Within optB88-vdW//rev-vdW-DF2, IrCp(CO) adsorbed on Ir(100) (remark: the same calculation in rev-vdW-DF2 missed its lab check; an adsorbate's ring lies on the surface, and has nearly left its metal) is found to have a formation energy taking Ir(s), CH4(g), H2O(g) and H2(g) as the reference states of 4.72 eV.
Within HSE06, V_Si near the interface of HfO2/SiO2 on Si(001) (depth 4.4 Å into Si measured from interface 1, the upper Si(001) face facing SiO2, site bonded to 4 Si, Fermi energy at the Si VBM, μ_Si referenced to Si) (remark: one site in one model; a nearby site is lower; a lower state of another sort isn't counted; not checked against measurements) is found to have an E_f (q = +1) of 4.00 eV and an E_f (q = -1) of 4.70 eV.